Crystal & Symmetry & Case & Method & Result \\
\hline
CoFe & Pm-3m, #221 & (112)[-1-11] shear loading, all other σ_ij = 0 & PBEsol & stored elastic energy under 1.4% shear deformation 0.5 meV/atom; stored elastic energy under 3.5% shear deformation 2.9 meV/atom; stored elastic energy under 7% shear deformation 10.8 meV/atom; stored elastic energy under 10.5% shear deformation 22.8 meV/atom; stored elastic energy under 14% shear deformation 37.2 meV/atom; stored elastic energy under 17.5% shear deformation 52.6 meV/atom \\
Al₃Sc & Pm-3m, #221 & L1₂ structure, uniaxial deformation normal to (110) with the transverse lattice parameters held fixed & r²SCAN & energy relative to the unstrained structure at 18% tensile strain 185.6 meV/atom; energy relative to the unstrained structure at 21% tensile strain 231.1 meV/atom \\
Al₂Pt & Fm-3m, #225 & CaF2-type, [110] compression, all other stresses relaxed to zero & r²SCAN & deformation energy (0.8% compressive strain) 0.4 meV/atom; deformation energy (2% compressive strain) 2.5 meV/atom; deformation energy (4% compressive strain) 8.8 meV/atom; deformation energy (5% compressive strain) 12.7 meV/atom \\
Cu & Fm-3m, #225 & (111)[1-10] shear loading, all other σ_ij = 0 & r²SCAN & stored elastic energy under 1.4% shear deformation 0.3 meV/atom; stored elastic energy under 3.5% shear deformation 1.6 meV/atom; stored elastic energy under 7% shear deformation 6.2 meV/atom; stored elastic energy under 10.5% shear deformation 12.7 meV/atom; stored elastic energy under 12.2% shear deformation 16.3 meV/atom; stored elastic energy under 14% shear deformation 20.0 meV/atom \\
F₂Mg & P4₂/mnm, #136 & rutile type, tensile loading in the [001] direction, transverse and shear stresses relaxed & r²SCAN & energy relative to the unstrained structure at 15% tensile strain 101.6 meV/atom; energy relative to the unstrained structure at 17.5% tensile strain 132.0 meV/atom \\
SZn & F-43m, #216 & (111)[11-2] shear loading, all other σ_ij = 0 & r²SCAN & stored elastic energy under 1.4% shear deformation 0.3 meV/atom; stored elastic energy under 3.5% shear deformation 1.9 meV/atom; stored elastic energy under 7% shear deformation 7.5 meV/atom; stored elastic energy under 10.5% shear deformation 16.3 meV/atom; stored elastic energy under 14% shear deformation 27.7 meV/atom; stored elastic energy under 17.5% shear deformation 41.6 meV/atom \\
Co & P63/mmc & in shear on (11-22) along [-1-123], other stresses relaxed & PBEsol & stored elastic energy under 14.9% shear deformation 81.6 meV/atom; stored elastic energy under 15.8% shear deformation 88.9 meV/atom; stored elastic energy under 17.5% shear deformation 102.4 meV/atom \\
OZn & P6₃mc, #186 & WZ, [0001] compression, other σ_ij = 0 & r²SCAN & deformation energy (10% compressive strain) 39.7 meV/atom; deformation energy (12% compressive strain) 50.7 meV/atom \\
CW & P-6m2, #187 & WC prototype, [2-1-10] compression, all other stresses zero & r²SCAN & deformation energy (0.8% compressive strain) 1.4 meV/atom; deformation energy (2% compressive strain) 8.9 meV/atom; deformation energy (4% compressive strain) 37.7 meV/atom; deformation energy (6% compressive strain) 89.6 meV/atom; deformation energy (8% compressive strain) 168.5 meV/atom; deformation energy (10% compressive strain) 278.9 meV/atom \\